Computed values

Within PET-OMat-S (machine-learned potential), cubic PbTiO3 (Pm-3m) (started as Pm-3m) is found to have an energy relative to the P4mm structure of 39.85 meV/atom. rhombohedral BaTiO3 was studied in r²SCAN, where its energy relative to the P4mm structure equals -2.06 meV/atom. Within PBE, NaBiO2 (P2_1/m) is found to have an energy relative to the P4mm structure of -40.10 meV/atom. Within PBE, WTeO6 (R-3) is found to have an energy relative to the P4mm structure of -71.64 meV/atom.